We ran G₀W₀@r²SCAN on Rb2HgAsBr6 (Fm-3m) and found that its quasiparticle band narrowing at the Fermi energy (G₀W₀ on top of r²SCAN) is -4 %, its occupied quasiparticle bandwidth from one-shot GW on r2SCAN is 7.49 eV and its G0W0 quasiparticle weight at the Fermi level (r2SCAN starting point) is 0.684.